HfTi3C2 (#164), (0001) face | r2SCAN | adsorption energy of H by r2SCAN -1.51 eV
Rh8Zn5B4 (#65), (010) face | r2SCAN | adsorption energy of H by r2SCAN -0.88 eV | adsorption energy of CO by r2SCAN -2.361 eV | adsorption energy of H less that of CO by r2SCAN 1.48 eV
TiTa2B2 (P4/mbm), (110) surface, slab: large | r2SCAN | adsorption energy of H by r2SCAN -1.335 eV
Li3Ag (#225), (100) face, slab: large | r2SCAN | adsorption energy of H by r2SCAN -0.73 eV | adsorption energy of S by r2SCAN -3.38 eV | adsorption energy of H less that of S by r2SCAN 2.66 eV
Hf4N3 (R3m), (10-11) surface | r2SCAN | adsorption energy of H by r2SCAN -1.51 eV | adsorption energy of N by r2SCAN -3.56 eV | adsorption energy of H less that of N by r2SCAN 2.054 eV
Zr2S3 (C2/m), (10-1) surface | r2SCAN | adsorption energy of H by r2SCAN 0.43 eV | adsorption energy of OH by r2SCAN -1.033 eV | adsorption energy of H less that of OH by r2SCAN 1.46 eV
CsCl-type MgRh (#221), (110) face | r2SCAN | adsorption energy of H by r2SCAN -1.02 eV | adsorption energy of S by r2SCAN -2.431 eV | adsorption energy of H less that of S by r2SCAN 1.41 eV
Ti2MoAu (#123), (001) face | r2SCAN | adsorption energy of H by r2SCAN -0.95 eV | adsorption energy of OH by r2SCAN -1.873 eV | adsorption energy of H less that of OH by r2SCAN 0.92 eV
Fe8Al (#148), (10-11) face, slab: large | r2SCAN | adsorption energy of H by r2SCAN -0.72 eV | adsorption energy of N by r2SCAN -1.22 eV | adsorption energy of H less that of N by r2SCAN 0.498 eV
Pd5TlSe (P4/mmm), (001) surface | r2SCAN | adsorption energy of H by r2SCAN -0.89 eV | adsorption energy of S by r2SCAN -1.855 eV | adsorption energy of H less that of S by r2SCAN 0.97 eV
Ti6C3O2 (C2/m) | r2SCAN (remark: −0.78 eV and −1.31 eV on other faces) | adsorption energy of H by r2SCAN -0.803 eV
ZrNbC2 (R-3m), (10-14) surface, slab: large | r2SCAN | adsorption energy of H by r2SCAN -0.14 eV
IrPt5 (#12) | r2SCAN | adsorption energy of H by r2SCAN -0.74 eV | adsorption energy of CO by r2SCAN -2.567 eV | adsorption energy of H less that of CO by r2SCAN 1.82 eV
hexagonal YSi2, (10-11) face | r2SCAN | adsorption energy of H by r2SCAN -0.01 eV
ScCu6Si2 (#123), (112) face | r2SCAN | adsorption energy of H by r2SCAN -0.43 eV | adsorption energy of O by r2SCAN -1.08 eV | adsorption energy of H less that of O by r2SCAN 0.65 eV
HfTa3Ga2 (#123), (001) face, slab: large | r2SCAN | adsorption energy of H by r2SCAN -1.23 eV | adsorption energy of N by r2SCAN -4.08 eV | adsorption energy of H less that of N by r2SCAN 2.843 eV
Ti3Se4 (#176), (11-20) face | r2SCAN | adsorption energy of H by r2SCAN -0.51 eV | adsorption energy of N by r2SCAN -1.32 eV | adsorption energy of H less that of N by r2SCAN 0.816 eV
LaMo6Se4S4 (#1) | r2SCAN | adsorption energy of H by r2SCAN 0.03 eV | adsorption energy of Cl by r2SCAN -1.69 eV | adsorption energy of H less that of Cl by r2SCAN 1.71 eV
O1-LiTiS2, (10-12) face | r2SCAN | adsorption energy of H by r2SCAN 0.81 eV
FeSb2 (#58), (101) face | r2SCAN | adsorption energy of H by r2SCAN 0.14 eV | adsorption energy of N by r2SCAN 1.29 eV | adsorption energy of H less that of N by r2SCAN -1.155 eV
Ti2NbSn (Fm-3m), (110) surface, slab: large | r2SCAN | adsorption energy of H by r2SCAN -1.277 eV
Mo15S19 (#176), (10-10) face | r2SCAN | adsorption energy of H by r2SCAN -0.06 eV | adsorption energy of S by r2SCAN -0.11 eV | adsorption energy of H less that of S by r2SCAN 0.06 eV
NbMnCo4 (#216), (111) face, slab: large | r2SCAN | adsorption energy of H by r2SCAN -0.84 eV | adsorption energy of OH by r2SCAN -1.43 eV | adsorption energy of H less that of OH by r2SCAN 0.59 eV
Mn2ZnN (#63), (001) face | r2SCAN | adsorption energy of H by r2SCAN -0.31 eV | adsorption energy of N by r2SCAN -1.01 eV | adsorption energy of H less that of N by r2SCAN 0.71 eV
Cu2GeTe3 (#44), (010) face, slab: large | r2SCAN | adsorption energy of H by r2SCAN 0.62 eV | adsorption energy of CH3 by r2SCAN 1.22 eV | adsorption energy of H less that of CH3 by r2SCAN -0.60 eV
BaCo (R-3m), (0001) surface | r2SCAN | adsorption energy of H by r2SCAN -0.504 eV | adsorption energy of CO by r2SCAN -0.85 eV | adsorption energy of H less that of CO by r2SCAN 0.35 eV
ZrTaSi (I4/mmm), (001) surface, slab: large | r2SCAN | adsorption energy of H by r2SCAN -0.50 eV | adsorption energy of OH by r2SCAN -1.714 eV | adsorption energy of H less that of OH by r2SCAN 1.21 eV
BaIn2 (Imma), (011) surface | r2SCAN | adsorption energy of H by r2SCAN -0.24 eV | adsorption energy of O by r2SCAN -0.93 eV | adsorption energy of H less that of O by r2SCAN 0.68 eV
BaPtSi3 (I4mm) | r2SCAN (remark: −0.24 eV on another face) | adsorption energy of H by r2SCAN -0.55 eV
Ce3Ni2Sn7 (#65), (151) face, slab: large | r2SCAN | adsorption energy of H by r2SCAN -0.196 eV
Zr2InN (#194), (10-10) face | r2SCAN | adsorption energy of H by r2SCAN -0.727 eV
ScPd5Se (P4/mmm), (001) surface | r2SCAN | adsorption energy of H by r2SCAN -0.57 eV | adsorption energy of CO by r2SCAN -1.32 eV | adsorption energy of H less that of CO by r2SCAN 0.75 eV